Computed values

B2BiHO5 (P1) / r2SCAN / net magnetic moment: 0.0 μB per atom
Ba2La2O12W2Zn (R-3) / Boltzmann equation in r²SCAN / mean lattice thermal conductivity at 300 K by the Boltzmann equation in r2SCAN: 2.27 W/(m K)